DFT results

BEEF-vdW gives Cd2Mg3S3Se2 in #44 a hole mass (harmonic mean over directions) of 0.527 m_e.